r²SCAN gives Ga_Hg (site 1 of 3) in Hg5ZnTe6 in Pmm2, #25 (1 in every 10 substituted) a length of lattice vector a of 4.563 angstrom, a cell length b of 13.86 angstrom, a length of lattice vector c of 6.489 angstrom, a mean distance between the dopant and its 4 nearest neighbours of 2.699 angstrom and a per-atom volume change ΔV/V0 of -0.383 %. PET-OMAD-S (machine-learned potential) gives the In4HgTe3 (110) surface in P2/c, #13 (11.1 Å slab) a γ_surf of 0.31 J m⁻². DD-RSH-CAM predicts that As2O3 in C2, #5 has a calculated energy gap of 5.66 eV. In experiments on As2O3 (phase not stated), the band gap is 4.0 eV (approximate value). GAM predicts that the Ni5In (100) surface in Cmmm, #65 (7.3 Å slab) has a work function φ of 4.44 eV. MACE-MPA-0 (machine-learned potential) predicts that Ti4TaAl5 in P4/mmm, #123 has a ΔHf of -0.37 eV per atom. GGA-PBEsol predicts that Mg_Ag in Pt3Ag in P-6m2, #187 (1 in every 9 substituted) has an energy of substitution of -1.75 eV. optB88-vdW gives Mg9Si5 in P63/m (remark: doubtful: it includes the strain energy of another functional's geometry) a ΔHf of -0.08 eV per atom. AM05 predicts that Hg_In (site 2 of 2) in TlInBr3 in R3, #146 (1 in every 6 substituted) (remark: doubtful: it includes the strain energy of another functional's geometry) has an energy of substitution of 1.01 eV. TASK gives N substituting for O (site 2 of 4) in VP2O7 in P1 (1 in 28) a cell spin magnetic moment of 3 Bohr magnetons and a largest atomic spin magnetic moment of 1.145 Bohr magnetons. GGA-PBEsol gives the Ti2Au (001) surface in I4/mmm, #139 (11.1 Å slab) a work function φ of 4.17 eV. GGA-PBEsol gives Sb2Te2O7 in C2/m a max. Γ phonon freq. (computed cell) of 705.6 cm⁻¹. rev-vdW-DF2 predicts that As_Si (9-fold site) in Y3Pt2Si3 in Cmcm, #63 (1 in every 18 substituted) has an electronic density of states near the Fermi level (within about 0.4 eV) of 0.416 states/eV per atom. PBEsol+DMFT gives neutral Mo_Ti in TiMoCN in P63mc, #186 (32 atoms per supercell) a maximum PM-phase persistent d-shell moment of 0.208 Bohr magnetons and a largest instantaneous d-electron local moment of 1.732 Bohr magnetons. r²SCAN gives the HfTa2NbN4 (11-20) surface in P3m1, #156 (4.5 Å slab) a mean nearest-neighbour (NN) spacing of 2.030 angstrom, a slab thickness between the outermost nuclei of 2.996 angstrom and a shortest interatomic contact of 1.963 angstrom. r2SCAN+D3(BJ)-ATM predicts that neutral V_Sn (site 2 of 7) in Sn7Ge9 in P3m1, #156 (48-site supercell, μ_Ge at the Ge-rich limit) (remark: doubtful: it includes the strain energy of another functional's geometry) has an E_form of 2.74 eV. r²SCAN gives neutral V_Sr in a sheet of Sr2CaI6 (45 atoms per supercell) an electron affinity of 6.45 eV.